Simulation summary

Q: What does r2SCAN on HSE06 geometries give for the complex formed by sulfur on a lattice site and nickel in an interstitial position in Si (charge +1, spin 1/2, about C1 symmetry, nucleus: Si with 4 Si at 2.35 to 2.37 Å, 4.79 Å from the atom with the most spin) (remark: the isotropic part lacks core polarization)?
A: The isotropic hyperfine constant a(²⁹Si) is -38.8 MHz and the ²⁹Si anisotropic HFCC A_aniso (A∥ = A_iso + 2A_aniso) is -2.54 MHz.

Q: What does r2SCAN on HSE06 geometries give for a rhenium dopant on a silicon site in 4H-SiC (space group #186) (4H polytype, charge +1, spin 1, on the quasi-cubic site of Si, about C3v symmetry, nucleus: Si with 4 C at 1.87 to 1.91 Å, 3.09 Å from the atom with the most spin, mean of 3 alike) (remark: the isotropic part lacks core polarization)?
A: The isotropic hyperfine constant a(²⁹Si) is -30.2 MHz and the ²⁹Si anisotropic HFCC A_aniso (A∥ = A_iso + 2A_aniso) is -2.31 MHz.